DFT results

Si–C cleavage reaction of Si(CH2SiH3)2F-CH2SiH3 (a cluster modeling SiC or SiCO) with HF in water, extra explicit waters: 3, etchant: 1 M, mechanism: associative by ωB97M-V/SMD//B3LYP-D4 (remark: this method missed its lab check) -> relative electronic energy of the pre-reactive complex (separated reactants set to zero) -26.1 kJ/mol, electronic energy of the first transition structure (Si–F formation accompanied by 2 H transfers) measured from the reactants at infinite separation 3.4 kJ/mol, ΔE_el(separated reactants → intermediate adduct) 1.0 kJ/mol, ΔE_el(TS2, Si–C cleavage + 2 H transfers) vs. separated reactants 115.6 kJ/mol, electronic energy of the product complex relative to the isolated reactants -116.7 kJ/mol
rutile tin dioxide, potassium interstitial, dopant-favourable growth limit, μ_K − μ_K(elemental) = -1.5 eV by r2SCAN with HSE06 band edges + a hydrogenic model with r2SCAN's band mass (remark: a lower state may be missing; not checked against measurements) -> formation energy at the VBM for charge state 0 5.83 eV
elementary step SiF3CH3* + * → CH3* + SiF3* on Si-terminated CoSi2(111) by harmonic transition-state theory on rev-vdW-DF2 (remark: this method missed its lab check on barriers) -> log10 of the forward rate constant in s⁻¹ at 200 °C -9.8, log10 of the forward rate constant in s⁻¹ at 300 °C -6.1, log10 of the forward rate constant in s⁻¹ at 400 °C -3.5, log₁₀(k_−1/s⁻¹), reverse step, per site with θ = 1 for each reacting adsorbate, T = 300 °C -9.4, log₁₀ of the surface reaction probability per collision from the gas phase at 300 °C -19.5
a-In–Ga–Zn–O with cation ratio In:Ga:Zn = 10:1:1, In atom (bonded to 5 O at 2.04 to 2.22 Å), melt-quench model no. 4, without defects by r²SCAN (remark: such values missed their lab check, which had only other elements; a learned potential made the glass; the sign means little, as η is near 1) -> ¹¹⁵In C_Q 142 MHz, quadrupolar asymmetry 0.99